According to DFT-r2SCAN, a complex of a N dopant on an O site and a Sn dopant on a Hf site in baddeleyite-type HfO₂ (charge state -1, at the O site coordinated by 4 Hf at 2.14–2.25 Å) (remark: such values missed their lab check) has an initial-state O 1s binding-energy shift from the perfect crystal (one atom 3.2 Å from the defect's centre) of -0.18 eV, an initial-state O 1s binding-energy shift from the perfect crystal (one atom 3.3 Å from the defect's centre) of -0.22 eV, an initial-state O 1s binding-energy shift from the perfect crystal (one atom 3.4 Å from the defect's centre) of -0.31 eV, an initial-state O 1s binding-energy shift from the perfect crystal (one atom 3.5 Å from the defect's centre) of -0.24 eV, an initial-state O 1s binding-energy shift from the perfect crystal (one atom 3.6 Å from the defect's centre) of -0.20 eV and an initial-state O 1s binding-energy shift from the perfect crystal (one atom 4.7 Å from the defect's centre) of -0.27 eV.
According to DFT-r2SCAN, a complex of an As dopant on a Si site and a Ga dopant on a Si site in α-quartz SiO₂ (space group No. 154) (charge state 0) (remark: such values missed their lab check) has an initial-state O 1s binding-energy shift from the perfect crystal (one atom 3.0 Å from the defect's centre) of 1.50 eV, an initial-state Si 2p binding-energy shift from the perfect crystal (one atom 3.5 Å from the defect's centre, the lower in value of 2 sorts there) of -0.56 eV, an initial-state Si 2p binding-energy shift from the perfect crystal (one atom 3.5 Å from the defect's centre, the higher in value of 2 sorts there) of 0.51 eV, an initial-state Si 2p binding-energy shift from the perfect crystal (one atom 3.8 Å from the defect's centre) of -0.53 eV, an initial-state Si 2p binding-energy shift from the perfect crystal (one atom 3.9 Å from the defect's centre) of 0.52 eV and an initial-state Si 2p binding-energy shift from the perfect crystal (one atom 4.2 Å from the defect's centre) of 0.47 eV.
At the DFT-r2SCAN level, a vacancy on the Zr sublattice in monoclinic ZrO₂ (charge state -4) (remark: such values missed their lab check) shows an initial-state O 1s binding-energy shift from the perfect crystal (mean over 2 atoms 2.2 Å from the defect's centre) of -1.33 eV, an initial-state O 1s binding-energy shift from the perfect crystal (mean over 2 atoms 2.4 Å from the defect's centre) of -1.23 eV, an initial-state O 1s binding-energy shift from the perfect crystal (mean over 2 atoms 2.5 Å from the defect's centre, the lower in value of 2 sorts there) of -1.30 eV, an initial-state O 1s binding-energy shift from the perfect crystal (one atom 2.5 Å from the defect's centre, the higher in value of 2 sorts there) of -1.11 eV, an initial-state O 1s binding-energy shift from the perfect crystal (one atom 3.6 Å from the defect's centre) of -0.69 eV and an initial-state O 1s binding-energy shift from the perfect crystal (one atom 3.8 Å from the defect's centre) of -0.59 eV.
According to DFT-r2SCAN, Si on Hf's site next to a vacancy of O in HfZrO4 (space group Pc) (polar orthorhombic phase, Hf and Zr in alternate (001) planes, charge +2, on the O site with 2 Hf at 2.04 to 2.14 Å and 1 Zr at 2.17 Å) (remark: such values missed their lab check) has an initial-state O 1s binding-energy shift from the perfect crystal (one atom 1.3 Å from the defect's centre) of 0.47 eV, an initial-state O 1s binding-energy shift from the perfect crystal (one atom 1.7 Å from the defect's centre) of 0.83 eV, an initial-state O 1s binding-energy shift from the perfect crystal (one atom 1.9 Å from the defect's centre) of 0.61 eV, an initial-state O 1s binding-energy shift from the perfect crystal (one atom 2.8 Å from the defect's centre, the lower in value of 2 sorts there) of -0.16 eV, an initial-state O 1s binding-energy shift from the perfect crystal (one atom 2.8 Å from the defect's centre, the higher in value of 2 sorts there) of 0.60 eV and an initial-state O 1s binding-energy shift from the perfect crystal (one atom 3.0 Å from the defect's centre) of 0.30 eV.